Ge-Ge bond-breaking attack of OH⁻(aq) on the Ge(GeH3)(OH)2-GeH3 cluster model of germanium, extra explicit waters: 6, etchant: 1 M, mechanism: associative by ωB97M-V/C-PCM//B3LYP-D4 (remark: this method missed its lab check) => Gibbs free energy of association of the separated reactants into the reactant complex at 25 °C -5.8 kJ mol⁻¹, activation free energy ΔG‡ from the isolated reactants to TS1 at 25 °C (H transfer with formation of the Ge-O bond) 28.7 kJ mol⁻¹, ΔG(INT1, adduct) at 25 °C relative to separated reactants 19.7 kJ mol⁻¹, free energy of the Ge–Ge cleavage transition state TS2 at 25 °C relative to the reactants at infinite separation 39.1 kJ mol⁻¹, ΔG of the second intermediate vs. separated reactants (bond broken, new group bound to the center, 25 °C) 35.4 kJ mol⁻¹, free energy of the third activated complex (H transfer) relative to the sum of the individual reactant free energies at 25 °C 53.6 kJ mol⁻¹
the reaction W(C6H6)2(g) + 6 (CH3)2NNH2(g) → W(s) + 6 CH3NCH2(g) + 6 HCN(g) + 6 CH4(g) by rev-vdW-DF2 (remark: this method missed its lab check, putting depositions too far uphill) => E_elec(products) − E_elec(reactants) 2.34 eV, reaction free energy at 200 °C with each gas at 1 bar -7.63 eV, reaction free energy at 300 °C with each gas at 1 bar -9.44 eV, reaction free energy at 400 °C with each gas at 1 bar -11.24 eV
NbN (P-6m2, No. 187), Rh_i defect by PBEsol on r²SCAN geometries (remark: not checked against measurements) => solution energy of Rh relative to bulk Rh 10.08 eV
an In vacancy near the interface of Al2O3 on In-terminated InP(001), 0.2 Å into the InP from interface 1, the upper cation-terminated (001) face of InP against Al2O3, at a site bonded to 3 O + 2 P, Fermi level at the VBM of InP, against tetragonal In by DFT-r2SCAN (remark: one site in one model; includes a wider rearrangement of the stack; not converged with the cell's size; not checked against measurements) => E^f (q = -1) 5.54 eV
HfN (Fm-3m, No. 225), Ga diffusion via vacancies, N-site substitutional–vacancy pair, vacancy also on the N site by optB86b-vdW on r²SCAN geometries (remark: the same calculation in r2SCAN missed its lab check) => activation energy for diffusion with a frozen-in vacancy concentration 3.23 eV
interstitial F at the Σ5 (310)[001] symmetric tilt grain boundary in rock-salt TiN, interstitial site of lowest energy, 1 impurity atom per 0.57 nm² by DFT-r2SCAN (remark: not checked against measurements) => energy of the segregated solute minus that of the solute at an interstitial site in bulk TiN -5.39 eV
gas-phase dissociative ionization e⁻ + HfF(NMe2) → HfF + NMe2⁺ (rearranged) + 2 e⁻ by ωB97M-V//ωB97X-D3(BJ) (remark: not checked against measurements) => thermochemical threshold at 0 K 9.58 eV
a-In-Ga-O (cation ratio In:Ga = 1:2), Ga atom (bonded to 4 O; 3.04 Å from the defect) at interstitial H (charge -1; as H on metal; nearest metals Ga at 1.5 Å, Ga at 2.8 Å, Ga at 3.0 Å, Ga at 3.3 Å and In at 3.4 Å) by DFT-r2SCAN (remark: not checked against measurements; a learned potential made the glass; usually not the lowest form at this charge; without the cell's charged background, about 0.2 eV higher per unit of positive charge; with the core hole its sign may differ) => initial-state contribution to the Ga 1s binding energy shift from the average over Ga atoms in the defect-free film -0.20 eV, Ga 1s binding energy shift in the initial-state approximation, relative to the same atom without the defect 0.01 eV
the reaction Pt(MeCp)(CH3)3(g) + CH3CH(CH3)OH(g) → Pt(s) + cyclo[C(CH2)CHCHCHCH](g) + CH3C(CH3)O(g) + 3 CH4(g) by ωB97M-V with measured sublimation enthalpies (remark: this method missed its lab check) => reaction enthalpy ΔH at T = 298 K -1.79 eV
beta-Ga2O3 (C2/m), Se on O's site, threefold (two octahedral Ga neighbors) O site, charge +2, Se relaxed off the site, no free-carrier scattering, 1e20 defects/cm³ by PBEsol (partly with r²SCAN force constants) + T-matrix and Boltzmann transport (remark: the same calculation in r2SCAN missed its lab check on dopants that give free carriers; the defect's scattering is probably a little low; the longest shear waves are probably too slow) => mean phonon scattering rate at 1 THz due solely to defect-induced IFC changes 2.6 ns⁻¹
OSG (SiCOH) with one methyl group per three Si atoms (modeled as Si30C10O55H30), reaction Si-O + H2S → Si-SH + H-O of one molecule with one Si-O bond, at the bond giving the lowest saddle point located by rev-vdW-DF2 on r²SCAN+rVV10 geometries (remark: barely checked against measurements; the glass is a bond-switching model; probably about 0.2 eV too low, to judge by coupled cluster on molecules) => activation barrier ΔE‡ referenced to the molecule's most stable precursor state at the bond 1.58 eV
bare tetragonal W2N(001), of the β-Mo2N type, ordered monolayer of the carboxylic acid C19H38O2 (R-COOH → RCOO* + ½ H2, R = octadecyl), 5.46 molecules per nm², 1 per cell by rev-vdW-DF2 => tail gauche bond count 0 per cell, mean number of surface anchoring bonds 2 per molecule, average adsorbate–substrate bond length d(O–W) 2.10 angstrom
SiH2Cl2 adsorbed on the graphite(0001) surface, intact molecule, surface coverage 0.77 nm^-2 by r²SCAN+rVV10 => adsorbate net charge from Bader analysis 0.00 e, change in surface work function due to the adsorbate -0.07 eV
wurtzite AlN (P63mc, No. 186), Ga_Al-Li_Al complex, charge +1, spin 3/2, about Cs symmetry, nucleus: Ga with 4 N at 1.92 to 1.96 Å, part of the defect, 3.8 Å from the atom with the most spin by DD-PBE0 on HSE06 geometries => ⁶⁹Ga quadrupole coupling constant 19.2 MHz, N↑ − N↓ in the atom's Voronoi cell -0.001 electrons
pristine (101) facet of anatase TiO2, surface Ti atom (bonded to 4 O, and to N of the adsorbate; 0.9 Å below the adsorbate-free surface's top heavy atom) beside the adsorbed product of the step Hf(NMe2)3* → Hf(NMe2)2* + NMe2* (earlier: Hf(NMe2)4 dissociates at its bond to NMe2), 0.86 nm⁻² coverage by r²SCAN on r²SCAN+rVV10 geometries (remark: the product may have lower forms) => Bader charge on Ti in the ground state 2.21 e
2-atom W cluster on bare Si0.5Ge0.5(100), with buckled dimers (p(2×2)), most stable structure found, including reactions with the surface by DFT-PBEsol (remark: the same calculation in r2SCAN+rVV10 missed its lab check; it reacts with the surface, and a lower structure may well be missing) => excess energy per atom relative to the bulk metal 2.05 eV, average energy per atom needed to remove all atoms of the cluster from the surface to vacuum as free atoms 7.09 eV
α-MoO3(010) (initially bare) after replacement of 1.5 O/nm² with 2 Cl per O, reaction O(surface) + Cl2(g) → 2 Cl(surface) + 1/2 O2(g), surface unit cell of 1.29 nm² by rev-vdW-DF2//r²SCAN+rVV10 (remark: not checked against measurements; a rebuilt layer, which a real surface needn't reach; the slab may be too thin) => average ΔE of reaction over the coverage range from zero to the present coverage 1.03 eV
GaN(10-10), starting from the clean surface, with 4.1 N per nm² each exchanged for 3 Br, reaction N(surface) + 3/2 Br2(g) → 3 Br(surface) + 1/2 N2(g), surface unit cell of 0.99 nm² by HSE06//r²SCAN+rVV10 (remark: not checked against measurements; a rebuilt layer, which a real surface needn't reach) => average ΔE of reaction over the coverage range from zero to the present coverage -3.60 eV
β-Si3N4(0001) slab terminated by 6.0 NH2 and 6.0 NH per square nanometer of surface, O atom (in a molecule with no bond to the surface; bonded to C and Hf; O-C 1.43 Å, O-Hf 1.94 Å; one of 3 alike) of intact adsorbed Hf(OtBu)4, 0.67 nm⁻² coverage by HSE06 ΔSCF on r²SCAN+rVV10 geometries (remark: not checked against measurements) => core-level O 1s binding-energy shift (relative to O bonded to C and Hf in gaseous Hf(OtBu)4) -0.57 eV
Ir(MeCp)(chd) adsorbed on Ir(100), chd: 1,3-cyclohexadiene by rev-vdW-DF2 (remark: this method missed its lab check on binding energies; an adsorbate's ring lies on the surface, and has nearly left its metal) => free energy of adsorption with harmonic vibrational contributions at 200 °C and 10 Pa -3.08 eV, free energy of adsorption with harmonic vibrational contributions at 300 °C and 10 Pa -2.76 eV, free energy of adsorption with harmonic vibrational contributions at 400 °C and 10 Pa -2.44 eV
amorphous mixed oxide of indium, gallium and zinc in the atomic proportions 3:2:1, Zn atom (bonded to 4 O; 3.56 Å from the defect) at an O vacancy holding one H (charge -1; as H on metal; the missing O was bonded to 2 In and 1 Ga; nearest metals Ga at 1.7 Å, In at 1.8 Å, In at 2.2 Å, Ga at 3.1 Å and Ga at 3.4 Å) by HSE06 on r²SCAN geometries (remark: such values missed their lab check; a learned potential made the glass; it may ionize in a larger cell; metals trap two of the electrons, and in HSE06 such forms are almost never as stable as charge +1) => nuclear quadrupole coupling constant C_Q of ⁶⁷Zn 24.9 MHz
P at the (114)[1-10] Σ9 STGB of fcc Rh, areal solute density 0.82 atoms/nm² by DFT-r2SCAN (remark: this method missed its lab check) => ΔE_seg of the lowest-energy segregation site vs. the most stable bulk Rh site (negative = favourable) -0.96 eV
O ingress at the Al-terminated (110) face of Al3Ta, O coverage 4.3 nm⁻² (3 per cell), least strongly bound atom, lowest-energy subsurface site at depth ≤ 2.15 Å → lowest-energy site at depth 2.15–5 Å, others stay on the surface by r²SCAN+rVV10 on rescaled rev-vdW-DF2 geometries (remark: not checked against measurements; not the effective barrier, as the route passes a lower minimum that would trap the atom) => ETS − EIS without zero-point energy 1.06 eV
zinc-blende InP (F-43m, No. 216), C interstitial migration, path: the lowest for long-range travel, charge 0 by DFT-HSE06 (remark: a change of spin could lower the barrier; the same calculation in r2SCAN missed its lab check) => activation volume for migration (positive when the barrier increases with pressure) -1.5 Å³, biaxial strain sensitivity of the activation energy for migration, (001) plane, tension positive, signed minimum over orientations -35 meV/%, maximum ∂Em/∂ε_biax over orientations, (001) plane, tensile strain positive 89 meV/%, smallest signed change in migration barrier per unit tensile strain over all orientations, uniaxial stress along [110] -47 meV/%, maximum strain derivative of the migration barrier over orientations, uniaxial stress along [110] (tensile strain positive) 50 meV/%